First-principles data

At the r2SCAN with semicore states level, a Ga atom (bonded to 4 O at 1.80 to 1.89 Å) (the higher in coupling of 2 such) in reduced-density amorphous InGaZnO4 (ρ = 5.24 g cm⁻³) (quenched, defect-free, sample ID 2) (remark: such values missed their lab check; a learned potential made the glass) shows a quadrupole coupling C_Q of ⁷¹Ga of 30.6 MHz.